Computed values

[HSE] MgPb₃Se₄ [P4̄3m]: computed band gap Eg = 1.39 eV
[M05-2X] Sr₄Zr₃O₁₀ [I4/mmm], [100] axis strained uniaxially by +3%: computed band gap Eg = 8.08 eV
[HSE] SrCa₄Ag₅ [P4/mmm], -1% equibiaxial strain in (001): computed band gap Eg = 0.00 eV
[r²SCAN] TiNi₂Pt [P4/mmm], +1.5% equibiaxial strain in (001): computed band gap Eg = 0.00 eV
[GGA-PBEsol] Sr₂Mg₅Si₃ [P4mm]: computed band gap Eg = 0.00 eV
[HSE] Ge₄TeF₆ [R3]: computed band gap Eg = 1.96 eV
[HSE] Na₉NTe₃ [Pm3̄m]: computed band gap Eg = 1.56 eV
[r²SCAN+D3(BJ)] C6H8As8S8 [C2/m], at 3 GPa: computed band gap Eg = 0.00 eV
[r²SCAN+rVV10] RuPtAl [Cmcm]: computed band gap Eg = 0.00 eV
[r²SCAN] Mg₇S₂Se₂Te₃ [R3m], -1.5% equibiaxial strain in (112̄0): computed band gap Eg = 2.06 eV
[r²SCAN+D3(BJ)] Li₂Al₂Se₃Te [Pm]: computed band gap Eg = 0.95 eV
[DD-r²SCANH] C₃H₂₀N₄S₁₀ [Fmm2]: computed band gap Eg = 3.61 eV